Computed values

Hf₂ZrTiO₈ [R3m] by BLYP => me* 2.40 m0
Al₈Se₅S₃ [Pm], (001) in-plane biaxial strain of +0.8% by GLLB-SC (remark: doubtful) => me* 0.50 m0
tetragonal NaNbO₃ [P4/mbm], (110) in-plane biaxial strain of +2% by DFT (PBEsol) (remark: doubtful) => me* 0.40 m0
MgCd₂Zn₃O₆ [Cm], (100) in-plane biaxial strain of +2.4% by DFT-LDA => me* 0.11 m0
Sr₂HfSiO₆ [P4/mmm], P = 5 GPa by r2SCAN meta-GGA (remark: doubtful) => me* 0.49 m0
Sr3O2Se [P-3m1] by PBEsol+D3(BJ) => me* 0.45 m0
Ga₂PAs [P3m1] by GLLB-SC => me* 0.11 m0
K6Cl5Br [Cmmm] by DFT (PBE) => me* 0.38 m0
scheelite-type AgTcO₄, [001] axis strained uniaxially by +1% by DFT (PBE) => me* 1.18 m0
ScGe₂SbSe₅ [P3m1] by GLLB-SC (remark: doubtful) => me* 0.59 m0
ReAg₂Cl₆ [R-3] by DFT (PBEsol) (remark: not the ground state; doubtful) => me* 1.13 m0
24R-SiC, [11-20] axis strained uniaxially by +0.75% by GFN1-xTB (tight binding) (remark: doubtful) => me* 0.59 m0; vs lab value: unstrained SiC (α, wurtzite, P63mc): electron mass = 0.6 m_e
Cu₂Cd₃P₁₀ [R3m], +1% axial strain along [1-100] at fixed cross-section by DFT (PBEsol) (remark: doubtful) => me* 0.22 m0
O3-NaRhO₂, (0001) in-plane biaxial strain of -3% by DFT (PBEsol) => me* 0.75 m0
Zr₃GeO₈ [P-43m] by DFT (PBEsol) => me* 2.05 m0
In₈TeSeS₆ [Cm], -1.5% (010) biaxial strain, out-of-plane dimension fixed by DFT (PBE) (remark: doubtful: the result may have an error that comes from the set-up or the analysis) => me* 0.34 m0
GaAl₂As₃ [P3m1] by DFT (PBE) => me* 0.08 m0
LuScSi₂O₇ [C2] by DFT (PBEsol) => me* 2.13 m0
Sn₂ZrTiO₆ [Pmm2], [010] axis strained uniaxially by +1.5% by rev-vdW-DF2 (remark: doubtful) => me* 0.52 m0
MgGeSb₂ [Pna2₁], (001) in-plane biaxial strain of +1% by DFT (PBEsol) => me* 0.04 m0
HfZrTi2O8 [C2/m], +1% biaxial strain in the (100) plane by LAK => me* 1.04 m0
SnGe₃Si₂N₈ [Pm] by DFT (PBEsol) => me* 0.31 m0
Hf₃TiO₈ [Amm2], with the lattice vectors of Hf₃ZrO₈ by SCAN (remark: doubtful) => me* 2.65 m0
Na₂CdSnSe₄ [I-42m], with the lattice vectors of Na₂CdSnTe₄ by DFT (PBEsol) => me* 0.17 m0
Ba2TiSnO6 [Pmm2], +1.6% uniaxial strain along [001] by DFT (PBE) => me* 0.37 m0
Zn₈S₂Se₃Te₃ [Pm], -4.5% (001) biaxial strain, out-of-plane dimension fixed by GLLB-SC => me* 0.14 m0
ZnSnO₃ [R3c], (0001) in-plane biaxial strain of -1.2% by DFT (PBE) => me* 0.18 m0
MgCl₂ [P4₂/mnm] by r2SCAN meta-GGA => me* 0.39 m0
WMo₃S₈ [P-6m2] by rSCAN (remark: doubtful) => me* 0.71 m0
GaAl₄P₅ [Imm2], [010] axis strained uniaxially by +1% by PBE+D3(BJ) => me* 0.34 m0
NaO [Immm], (010) in-plane biaxial strain of -3.6% by r2SCAN+D3(BJ) => me* 0.73 m0
PbTi2SiO8 [P3m1], at 4 GPa by DFT (PBEsol) => me* 0.86 m0